We ran DFT-PBEsol on LaGaO3 (Imma) and found that its formation enthalpy is -2.81 eV per atom.

We ran DFT-PBEsol on ZrCrSb (Pnma) and found that its volume per atom is 18.8 Å3/atom.

We ran DFT (LDA) on Ge3Si3C4 (Imm2) ([010]–[100] shear strain: +2.25%) and found that its density of states within about 0.2 eV of the Fermi energy is 0.130 states/eV per atom.

We ran HSE06+D3(BJ) on C12H4I4Se2S4 (P-1) and found that its formation enthalpy is 0.24 eV per atom.

When Ni7Ge (Pmm2) is calculated with DFT-r2SCAN, the density of states within about 0.2 eV of the Fermi energy is 1.407 states/eV per atom, the spin polarization near EF is -70.59 % and the highest spin moment of any atom is 0.736 μB.

We ran PET-OMat-S (machine-learned potential) on TaTiWMo5 (I4mm) and found that its compression modulus is 231 GPa.

We ran DFT-r2SCAN on cubic HgTe (F-43m) (ε_biax = -2% in the (110) plane) and found that its strain energy is 5.736 meV per atom and its ⟨σ∥⟩ (tension positive) is -1.305 GPa.

We ran DFT-PBEsol on MgHg4S2Se3 (R3m) (ε_biax = -0.75% in the (0001) plane) and found that its volume per atom is 26.8 Å3/atom.